crystal  space group  case  theory  result
Ga₄PtIr  No. 141  193Ir nuclear gamma resonance (NGR) spectrum  r²SCAN  isomeric shift of iridium referred to Ir metal 0.88 mm/s
Au₃IrNb₁₂  No. 47  193Ir nuclear gamma resonance (NGR) spectrum  r²SCAN  isomeric shift of iridium referred to Ir metal 1.66 mm/s
GaIr₂Mg  No. 225  193Ir nuclear gamma resonance (NGR) spectrum  r²SCAN  isomeric shift of iridium referred to Ir metal -0.86 mm/s; quadrupole splitting ΔEQ of Ir 0.00 mm/s
WRu2Ir  Ama2  193Ir Mössbauer spectrum  r²SCAN  isomeric shift of iridium referred to Ir metal 1.03 mm/s
IrPtTe₆  No. 148  193Ir nuclear gamma resonance (NGR) spectrum  r2SCAN+rVV10  isomeric shift of iridium referred to Ir metal -0.61 mm/s
Al₈PdIr₂  No. 71  193Ir nuclear gamma resonance (NGR) spectrum  r²SCAN  isomeric shift of iridium referred to Ir metal 0.68 mm/s
Sr6Ir(CN2)2N3  P21212  193Ir Mössbauer spectrum  r²SCAN  isomeric shift of iridium referred to Ir metal 2.02 mm/s
IrLaSr₂O₆  No. 14  193Ir nuclear gamma resonance (NGR) spectrum  r²SCAN  isomeric shift of iridium referred to Ir metal -0.07 mm/s
IrSm₂K₂O₇  No. 167  193Ir nuclear gamma resonance (NGR) spectrum  r²SCAN  isomeric shift of iridium referred to Ir metal 1.08 mm/s
GaIr₂MgSr₂  No. 72  193Ir nuclear gamma resonance (NGR) spectrum  r²SCAN  isomeric shift of iridium referred to Ir metal 1.46 mm/s
In₂IrNi  No. 123  193Ir nuclear gamma resonance (NGR) spectrum  r²SCAN  isomeric shift of iridium referred to Ir metal -1.36 mm/s
Fe6RhIr  P4/mmm  193Ir Mössbauer spectrum  r²SCAN  isomeric shift of iridium referred to Ir metal 0.61 mm/s
GaZnCuIr  No. 216  193Ir nuclear gamma resonance (NGR) spectrum  r²SCAN  isomeric shift of iridium referred to Ir metal 0.07 mm/s; quadrupole splitting ΔEQ of Ir 0.00 mm/s
IrNiLa₂O₆  No. 2  193Ir nuclear gamma resonance (NGR) spectrum  r²SCAN  isomeric shift of iridium referred to Ir metal -1.03 mm/s
In₃Pt₂IrMg₃  No. 189  193Ir nuclear gamma resonance (NGR) spectrum  r²SCAN  isomeric shift of iridium referred to Ir metal -0.46 mm/s
Al₂ZnPdIr₂Zr₃  No. 38  193Ir nuclear gamma resonance (NGR) spectrum  r²SCAN  isomeric shift of iridium referred to Ir metal 1.88 mm/s